First-principles data

We ran CCSD(T)//ωB97X-D3(BJ) on the gas-phase dissociative ionization e⁻ + GaH(OEt) → Ga(OEt)⁺ + H + 2 e⁻ (remark: not checked against measurements) and found that its thermochemical reaction threshold ΔE(0 K) is 10.06 eV.

We ran PBEsol on antipolar orthorhombic (Pbca) ZrO2 (clamped to the polar phase's (111) plane at -1% biaxial strain, in its own lowest orientation) (remark: not checked against measurements) and found that its energy above the polar Pca2_1 film is -14.0 meV per formula unit.

When dissociative ionization of gaseous InFI$_{2}$ into InFI + I⁺ + 2 e⁻ by electron impact is calculated with CCSD(T)//ωB97X-D3(BJ) (remark: not checked against measurements), the thermochemical reaction threshold ΔE(0 K) is 12.80 eV.

We ran PBEsol on HSE06 geometries on nickel at an interstitial site in monoclinic hafnium oxide (charge -1, spin 1/2, about C1 symmetry, nucleus: Hf with 7 O at 2.06 to 2.32 Å and 1 Ni at 2.56 Å, 2.56 Å from the atom with the most spin) (remark: hardly checked against measurements for such a metal; this charge is never the stable one; the orbital term is left out, and may be large; the isotropic part lacks core polarization) and found that its ¹⁷⁷Hf isotropic hyperfine parameter a$_{iso}$ is 25.4 MHz and its b(¹⁷⁷Hf) in A∥ = a + 2b is 5.16 MHz.

When an O atom (bonded to 3 In at 2.04 to 2.09 Å) in amorphous In-Ga-Zn oxide (In:Ga:Zn = 5:1:3) (defect-free, quenched sample 3) is calculated with r²SCAN with semicore states (remark: such values missed their lab check; a learned potential made the glass), the ¹⁷O quadrupolar coupling constant C_Q is 4.36 MHz.

We ran transition-state theory on ωB97M-V//r²SCAN+rVV10 on the reaction Ga(CH3)3(g) + H* → Ga(CH3)2* + CH4(g) (exchange with a surface group; the molecule's C atom bonds to the surface group's H atom, and the rest of the molecule stays on the surface) at a surface N adatom on H-terminated AlN(0001)-(2×2) with N adatoms (1.00 nm² simulation cell) (remark: not checked against measurements; a higher saddle may lie on the way) and found that its log10 of the gas-surface reaction rate in s⁻¹ per free site at a reactant gas pressure of 1 Torr and 1100 °C is -1.7, its log10 of the gas-surface reaction rate in s⁻¹ per free site at a reactant gas pressure of 1 Torr and 1350 °C is -1.2, its log10 of the gas-surface reaction rate in s⁻¹ per free site at a reactant gas pressure of 1 Torr and 1600 °C is -0.9, its log10 of the rate constant in s⁻¹ from the adsorbed state at 1100 °C is 6.8, its log10 of the rate constant in s⁻¹ from the adsorbed state at 1350 °C is 7.7 and its log10 of the rate constant in s⁻¹ from the adsorbed state at 1600 °C is 8.4.

We ran optB88-vdW//rev-vdW-DF2 on Co(acac)2 adsorbed on Si-terminated CoSi2(111) precovered with 4.0 Si per nm² (1.49 nm² cell, acac: acetylacetonate) (remark: the same calculation in rev-vdW-DF2 missed its lab check on clean surfaces) and found that its E$_{ads}$ (negative if bound) is -2.30 eV.

We ran a collision-limit estimate on PBE0-D3(BJ) on the gas-phase reaction [Li(OH)]2 → 2 Li(OH) (remark: not checked against measurements) and found that its log10 k$_{∞}$ (s⁻¹), upper bound, 200 °C is -11.2, its log10 k$_{∞}$ (s⁻¹), upper bound, 300 °C is -6.3 and its log10 k$_{∞}$ (s⁻¹), upper bound, 400 °C is -2.9.